Calculated properties

InP (F-43m), In-site Cd at the 90° P-core Shockley partial, Burgers vector 1/6⟨112⟩, line along ⟨110⟩, glide plane (111), core structure: glide set, with the double-period reconstruction, one defect per 16.7 Å of line by r2SCAN -> distance from Cd to its nearest atom (in the bulk, charge -1) 2.56 Å, Löwdin charge of Cd (in the bulk, charge -1) 1.30 e
zinc-blende SiGe, Ru_Si defect, an ordered alloy, charge 0, atom: Si with 4 Ge at 2.40 to 2.41 Å, 3.9 Å from the defect by HSE06 ΔSCF on r²SCAN geometries (remark: such values missed their lab check; metastable, as the same atoms form a lower defect; one k-point can split like atoms by about 0.3 eV; the frozen core may make Si's shifts 10 to 20% too large) -> core-level Si 2p binding-energy shift (relative to the perfect crystal) -0.08 eV
In on Ru's site in amorphous Ru50Ti50, mean over sites by r2SCAN (remark: this method missed its lab check; a learned potential made the glass; some hops end in hardly any well; sites were chosen for an easy hop of the host's atom) -> activation energy of the vacancy hop relative to Ru's own (barrier difference less binding) -0.56 eV
β-Si3N4(0001) with surface densities of 6.0 nm⁻² for NH2 and 6.0 nm⁻² for NH, band of the Si-N stretch of NH2 bonded to Si (mixed with the motion of the slab's own bonds; the higher in wavenumber of 2 such; 3 modes per cell) at the reacting site after the step Ru(dmbd)(CO)3 → Ru(dmbd)(CO)2* + CO (dmbd = 2,3-dimethylbutadiene), supercell cross-section 1.5 nm² by PBEsol (remark: not checked against measurements; the product may have lower forms) -> infrared intensity (per cell, field normal to the surface) 43 km/mol
4H-SiC(0001):H (1 ML H on the top Si layer) after substitution of 12.2 H nm⁻² by I, removal of one surface atom as SiI4(g), 0.98 nm^2 surface supercell by RPBE//r²SCAN+rVV10 (remark: not checked against measurements; a rebuilt layer, which a real surface needn't reach; an upper bound; on the hexagonally stacked one of this polytype's two terraces) -> removal energy (at the easiest site found, with any ligands taken from the surface) -1.45 eV
t-Hf0.5Zr0.5O2 (101) slab in vacuum (P42/nmc, 3 cation layers), indices based on a 3.6 × 3.6 × 5.2 Å unit cell, alternating Hf/Zr layers, 4 substitution(s) of 2 F for one O per 45 Å² on each side by PBEsol on r²SCAN+rVV10 geometries (remark: not checked against measurements; it may have no barrier to the lower form; only metastable) -> surface energy (mean of both faces, relative to the crystal and free HF and H2O at 0 K) -0.62 J/m2, energy relative to the bulk monoclinic (P21/c) phase and free HF and H2O at 0 K -186.1 meV per cation, magnitude of the difference between its faces' vacuum levels 0.05 eV
dissociation of adsorbed hfac into CF3C(O)CC(CF3)O* and H* on Rh(100), hfac: hexafluoroacetylacetonate by rev-vdW-DF2 -> C-H distance in the transition state (breaking bond) 1.44 Å, magnitude of the transition state's imaginary frequency (rigid slab) 822 cm-1, net Bader charge on the adsorbate in the transition state -1.12 e, zero-point correction to the forward barrier -0.16 eV
GaP (F-43m) with Sn on 6.25% of the Ga sites (1.5×10²¹ cm⁻³), periodic array of neutral dopants, at the undoped r2SCAN lattice, no spin-orbit coupling by LAK on r²SCAN geometries (remark: not checked against measurements; the sampled k-points may miss some valleys) -> Fermi level above the conduction band edge (undoped host with as many electrons in jellium) 0.306 eV
an extra He atom in amorphous Ti37Al27C36, in one cell, at the highest saddle of the easiest endless path, with nearby atoms Ti 1.82, Al 2.17, Al 2.36 Å away by r2SCAN (remark: a learned potential made the glass; no mode is imaginary here, as the unstable one also moves the host) -> vibrational frequency of He in the fixed host (lowest of three modes) 244 cm⁻¹, vibrational frequency of He in the fixed host (middle of three modes) 472 cm⁻¹, vibrational frequency of He in the fixed host (highest of three modes) 698 cm⁻¹
monoclinic HfO2, Cu_i-Ba_Hf pair, q = +1, S = 1, approximate C1 symmetry by HSE06 -> net spin on all the Ba atoms 0.02 electrons, net spin on all the Cu atoms 0.64 electrons, net spin on all the Hf atoms -0.04 electrons, net spin on all the O atoms 1.38 electrons
reaction Ni(CH2CHCH2)(Cp)* → Ni(cyclo[CCHCHCHCH])(CH2CHCH2)* + H* on Ni-terminated δ-Ni2Si(100) (axes b < a < c) precovered with 4.8 I per nm², cell cross-section 1.05 nm^2 by harmonic transition-state theory on rev-vdW-DF2 (remark: this method missed its lab check on clean surfaces' barriers; the layer rearranges into a higher form than its reference, and a lower one may exist; may be too fast, as any rise to the separated fragments isn't counted) -> log10 of the forward rate constant in s⁻¹ (200 °C) -2.3, log10 of the forward rate constant in s⁻¹ (300 °C) 0.2, log10 of the forward rate constant in s⁻¹ (400 °C) 1.9, log10 of the reaction probability per collision from the gas (300 °C, if the layer doesn't block it) -10.6
CH3 adsorbed on Ru(0001) precovered with 1.3 dmpd per nm², 1.59 nm² cell, dmpd: 2,4-dimethylpentadienyl by optB88-vdW//rev-vdW-DF2 (remark: the same calculation in rev-vdW-DF2 missed its lab check on clean surfaces; the clean surface's cell may differ in width) -> change in adsorption energy from the clean surface (positive if weaker) 0.15 eV
SiHI2 adsorbed on Ni/Si-terminated NiSi(111) precovered with 0.6 iPr-dad per nm², 1.54 nm² cell, iPr-dad: 1,4-diisopropyl-1,4-diazabutadiene by r²SCAN+rVV10//rev-vdW-DF2 (remark: the same calculation in rev-vdW-DF2 missed its lab check on clean surfaces) -> formation energy (against HI(g), SiH4(g) and H2(g)) -2.94 eV
GaAs, V_As-Ga_As pair, spin-polarized, total moment 0 μB at charge state +1 and 1 μB at charge state 0, not the lowest-energy structure but a metastable one at charge state 0 by HISS + one-dimensional multiphonon theory with HSE06 coupling (remark: depends on where the coupling is taken; such values missed their lab check badly, and real capture can be far faster) -> direct multiphonon capture cross-section at 300 K (hole capture at charge 0) 2.2e-15 cm²
sphalerite-type ZnS(110) with one H2S for each top-layer Zn, one third of them dissociated into SH and H, C atom (in C2H6In; bonded to 3 H and In; one of 2 alike) of the adsorbed product of the step S-H* + InMe3 → S-InMe2* + CH4, areal coverage of 0.82 per square nanometer by HSE06 ΔSCF on r²SCAN+rVV10 geometries (remark: its lab check passed, but had no case like this; the surface is metastable, as it has a lower form; the product may have lower forms) -> core-level C 1s binding energy (from the vacuum level of the adsorbate-free surface, calibrated to one measured line) 288.56 eV
(100) face of β-ZrF4, ligand transfer F* + CH3COOH → CH3COO* + HF, which hands CH3COO to a top Zr atom (originally bonded to 6 F), 1.54 nm^2 surface supercell by ωB97M-V//r²SCAN+rVV10 (remark: not checked against measurements) -> adsorption energy before reaction (negative if bound) -1.75 eV, reaction energy (from the separated reactants to the adsorbed products, before desorption) -0.85 eV, reaction energy (from the separated reactants to the separated products, in the surface's lowest form found) -0.74 eV
clean monoclinic ZrO2(-111) slab, F atom (bonded to W; F-W 1.83 Å; one of 2 alike) of intact adsorbed WF6, areal coverage of 0.75 per square nanometer by r²SCAN on r²SCAN+rVV10 geometries (remark: at best metastable, as a reacted form is lower; less sure, as electrons probably drifted into a level that the hole pulls down) -> Bader charge of F (with the core hole, counting its charge) 0.06 e, adsorbate's gain of Bader electrons with the core hole (which overstates the charge transfer) 0.28
cubic SrTiO3 (Pm-3m) with Cl at 4.17% of the O positions and a dopant density of 2.1 × 10²¹ /cm³, without spin-orbit coupling, periodic arrangement of neutral dopant atoms, undoped bulk r2SCAN cell dimensions by r2SCAN (remark: the same calculation in HSE06 missed its lab check; forms that distort the whole host were lower) -> optical effective mass of the electrons 0.773 m_e, unscreened plasma energy 1.93 eV
gaseous InF3(py), name: trifluoro(pyridine)indium by G0W0@ωB97X-D3(BJ)//ωB97X-D3(BJ) (remark: not checked against measurements) -> binding energy of occupied level 8 (counted from the highest, with levels of like energy grouped) 14.5 eV, binding energy of occupied level 9 (counted from the highest, with levels of like energy grouped) 15.0 eV, binding energy of occupied level 10 (counted from the highest, with levels of like energy grouped) 15.4 eV, binding energy of occupied level 11 (counted from the highest, with levels of like energy grouped) 16.3 eV, binding energy of occupied level 12 (counted from the highest, with levels of like energy grouped) 16.4 eV, binding energy of occupied level 13 (counted from the highest, with levels of like energy grouped) 17.5 eV
Al2O3 (amorphous, bare surface), surface Al atom (bonded to 5 O; 3.0 Å below the adsorbate-free surface's top heavy atom) beside reacted ZnEt2 (split into C2H5Zn (on O) and C2H5 (on Al)), areal coverage of 0.90 per square nanometer by r²SCAN ΔSCF on r²SCAN+rVV10 geometries (remark: its lab check passed, but had no case like this; one small patch, and a learned potential made the glass; its calibration, in a metal, may not carry over; other products may be lower) -> core-level Al 2p3/2 binding energy (from the vacuum level of the adsorbate-free surface, calibrated to one measured line) 80.03 eV
bixbyite In2O3 (Ia-3), P on O's site, charge +3, P relaxed off the site, like an interstitial beside a vacancy by r2SCAN -> distance from P to O (the 2 nearest O among the neighbors of P and of its starting site) 1.63 Å, stretching force constant between P and O (the 2 nearest O among the neighbors of P and of its starting site) 20.3 eV/Å², distance from P to In (the nearest In among the neighbors of P and of its starting site) 2.46 Å, stretching force constant between P and In (the nearest In among the neighbors of P and of its starting site) 9.4 eV/Å², distance from P to In (the 2nd nearest In among the neighbors of P and of its starting site) 2.78 Å, stretching force constant between P and In (the 2nd nearest In among the neighbors of P and of its starting site) 3.6 eV/Å²
Ba-doped antipolar orthorhombic Pbca HfO2 with 6.25% Ba on the cation sites and 3.12% charge-compensating O vacancies on the O sites, lattice-matched to the polar phase's (111) plane under +2% biaxial strain, own minimum-energy orientation, cation disorder from a single Hf30Ba2O62 SQS by r²SCAN+rVV10 (remark: not checked against measurements) -> energy relative to the polar Pca21 film -14.4 meV per formula unit
GaN (P63mc), substitutional Zn on the Ga site at a pure-screw threading dislocation (b = c), b = [0001], line direction [0001], lowest-energy core found, one defect every 10.4 Å along the line by r2SCAN (remark: not checked against measurements) -> transition level above the bulk valence band (+1/-1, at the core) 1.37 eV, transition level above the bulk valence band (0/-1, in the bulk) 0.17 eV
amorphous ZrO2/amorphous SiO2 heterostructure, O atom (bonded to 3 Zr at 2.00 to 2.24 Å; 3.5 Å from the defect's centre; 4.4 Å into the amorphous ZrO2 from the interface) at interstitial H (charge -1; 3.1 Å into the amorphous ZrO2 from the interface) in a stack by HSE06 ΔSCF (remark: atoms' shifts narrowly missed their lab check; one small model of the interface) -> core-level O 1s binding-energy shift (relative to the same atom without the defect) -0.12 eV